[HSE06-D3(BJ)//r²SCAN+rVV10] otherwise clean AlSb(110), reaction Cl* → Cl(g) (desorption of a radical) at a surface Al atom, a neighbouring Sb bears nothing, 1.61 nm² cell (remark: not checked against measurements): desorption energy = 3.40 eV
[rev-vdW-DF2//r²SCAN+rVV10] InN(0001) with adsorbed H, reaction H* → H(g) (desorption of a radical) at a surface In atom, 0.75 ML H coverage, 1.30 nm² surface cell (remark: not checked against measurements): desorption energy = 2.50 eV
[RPBE//r²SCAN+rVV10] otherwise clean AlAs(001)-c(4×4)β, reaction H* → H(g) (desorption of a radical) at a surface As atom, a neighbouring As bears nothing, the dimer is the middle one of its block, 1.28 nm² cell (remark: not checked against measurements; includes a rearrangement of the surface; the surface rearranged as it relaxed): desorption energy = 1.55 eV